{"compound": "Si3C5", "system": "nanosheet, -0.8% biaxial strain in its plane", "method": "DFT (PBE)", "mean distance to the closest neighbouring atom [Å]": 1.585, "vertical distance between the top and bottom atoms [Å]": 3.236, "minimum distance from C to its nearest neighbors [Å]": 1.371, "maximum first-shell C–neighbour separation r_max [Å]": 1.712}
{"compound": "Mg4SnGeSi2N8", "space_group": "P1, no. 1", "system": "+2% uniaxial strain along [001], other dimensions held", "method": "DFT (PBEsol)", "mean distance to the closest neighbouring atom [Å]": 1.879, "minimum distance from N to its nearest neighbors [Å]": 1.744, "maximum first-shell N–neighbour separation r_max [Å]": 2.132}
{"compound": "CoAuSn2", "space_group": "P-3m1", "system": "on the lattice of CoCuSn2", "method": "DFT (PBEsol)", "mean distance to the closest neighbouring atom [Å]": 2.526, "⟨d_NN⟩ (Au site, 8-fold coordination) [Å]": 2.675}
{"compound": "SnSi2", "space_group": "Imma, no. 74", "system": "+1.5% shear strain between [100] and [001]", "method": "DFT (PBE)", "mean distance to the closest neighbouring atom [Å]": 2.452, "minimum distance from Sn to its nearest neighbors [Å]": 2.618, "maximum first-shell Sn–neighbour separation r_max [Å]": 2.799}
{"compound": "Ca3ZnF8", "space_group": "Cmmm, no. 65", "system": "-3.6% biaxial strain in the (100) plane, other dimensions held", "method": "DFT (PBEsol)", "mean distance to the closest neighbouring atom [Å]": 2.078, "minimum distance from Ca to its nearest neighbors [Å]": 2.154, "maximum first-shell Ca–neighbour separation r_max [Å]": 2.215}
{"compound": "gallium phosphide", "system": "nanosheet, on the lattice of InP", "method": "DFT (PBEsol)", "mean distance to the closest neighbouring atom [Å]": 2.463, "vertical distance between the top and bottom atoms [Å]": 2.354, "⟨d_NN⟩ (Ga site, 4-fold coordination) [Å]": 2.463}
{"compound": "Cd3ZnBr8", "system": "nanosheet, on the lattice of Cd3ZnCl8", "method": "DFT-LDA", "mean distance to the closest neighbouring atom [Å]": 2.638, "vertical distance between the top and bottom atoms [Å]": 3.351, "⟨d_NN⟩ (Br site, 3-fold coordination) [Å]": 2.664}
{"compound": "iron(II) iodide", "system": "nanosheet, +2% uniaxial strain along a shortest lattice vector, other dimensions held", "method": "DFT (PBEsol)", "mean distance to the closest neighbouring atom [Å]": 2.763, "vertical distance between the top and bottom atoms [Å]": 3.179, "minimum distance from Fe to its nearest neighbors [Å]": 2.763, "maximum first-shell Fe–neighbour separation r_max [Å]": 2.783}
{"compound": "hexagonal La2O3", "space_group": "P-3m1", "system": "+3% biaxial strain in the (0001) plane, other dimensions held", "method": "DFT (PBE)", "mean distance to the closest neighbouring atom [Å]": 2.504, "minimum distance from O to its nearest neighbors [Å]": 2.428, "maximum first-shell O–neighbour separation r_max [Å]": 2.807}
{"compound": "TaNb2N3", "space_group": "R32", "system": "-3% biaxial strain in the (0001) plane, other dimensions held", "method": "DFT (PBEsol)", "mean distance to the closest neighbouring atom [Å]": 2.175, "minimum distance from Nb to its nearest neighbors [Å]": 2.177, "maximum first-shell Nb–neighbour separation r_max [Å]": 2.183}
{"compound": "SnGeS3Se", "space_group": "Ima2, no. 46", "system": "+3% biaxial strain in the (001) plane, other dimensions held", "method": "DFT (r2SCAN)", "mean distance to the closest neighbouring atom [Å]": 2.498, "minimum distance from Se to its nearest neighbors [Å]": 2.606, "maximum first-shell Se–neighbour separation r_max [Å]": 2.700}
{"compound": "In10SbP3As6", "space_group": "P1, no. 1", "system": "+3% shear strain between [001] and [100]", "method": "DFT (PBEsol)", "mean distance to the closest neighbouring atom [Å]": 2.595, "minimum distance from In to its nearest neighbors [Å]": 2.549, "maximum first-shell In–neighbour separation r_max [Å]": 2.784}